Compound & Case & Theory & Remark & Internuclear distance of the aluminum-fluorine bond [Å] & Distance from Al to its nearest bonded O neighbour [Å] & Maximum Al–O bond length [Å] & Al(surface)-O(adsorbate) bond distance [Å] \\
\hline
amorphous Al$_2$O$_3$ with 7.2 F atoms/nm² & surface Al atom (bonded to F and 4 O, and to O of the adsorbate; 1.8 Å below the adsorbate-free surface's top heavy atom) beside intact adsorbed CoCp(CO)2, coverage 0.90 per nm² & r2SCAN+rVV10 & one small patch, and a learned potential made the glass; the surface is metastable, as it has a lower form; a bond of the surface opens & 1.81 & 1.83 & 2.08 & 1.99 \\